First-principles data

Calculations on MoOCl₄(ads) on CH₃-precovered Mo(110) with a CH₃ areal density of 7.1 × 10^14 cm⁻² (supercell area of 1.12 nm²) with r²SCAN+rVV10//rev-vdW-DF2 (remark: the same calculation in rev-vdW-DF2 missed its lab check on clean surfaces; the layer rearranges into a higher form than its reference, and a lower one may exist) yield a ΔE_ads (negative for stable adsorption) of -3.66 eV.